rVV10 predicts that W2Nb2S4TeSe3 [Pm] (remark: doubtful: the cell and its end members may not have kept one structure) has a mixing energy relative to WNbS2Se2 and WNbS2Te2 in the R3m structure of 1.910 meV atom⁻¹. r²SCAN+rVV10 gives WNbS2TeSe [Pm] (remark: doubtful: the cell and its end members may not have kept one structure) a mixing energy relative to WNbS2Se2 and WNbS2Te2 in the R3m structure of -4.663 meV atom⁻¹.